transition-state theory on HSE06-D3(BJ)//r²SCAN+rVV10 (no better than guessing on published processes) gives the initial uptake of MoO2Cl2 after the inhibitor butanethiol (100 Pa; a layer with a one-molecule gap in each cell wherever it stays) on Cl/Si(100)-(2×1) (1 Cl per dimer atom) vs a-HfO2 (OH density 6.7 nm⁻²) (precursor at 10 Pa) (remark: r2SCAN+rVV10 missed its lab check on sticking probabilities; first steps on ideal surfaces, not a film's selectivity; one patch of a glass that a learned potential made; the limits are for a further step that takes 1 s or no time; this approach missed its lab check on selectivity) a log10(uptake rate on Cl-terminated Si / uptake rate on HfO2) at 250 °C (lower bound) of -13.7, a log10(uptake rate on Cl-terminated Si / uptake rate on HfO2) at 400 °C (lower bound) of -14.6, an upper limit of log10 selectivity (ratio of uptake rates) for Cl-terminated Si over HfO2 at 250 °C of -7.4 and an upper limit of log10 selectivity (ratio of uptake rates) for Cl-terminated Si over HfO2 at 400 °C of -6.8.